Simulation summary

In the lab, HfO2 (monoclinic, P21/c) shows a refractive index of 1.89 (film, at 630 nm, sputtered 180 min, 780 nm thick, spectrophotometry). According to HSE06+BSE, m-HfO2 (+4.5% shear, axes [100] and [010]) has a refractive index n at 589 nm with electron-hole interaction of 2.219.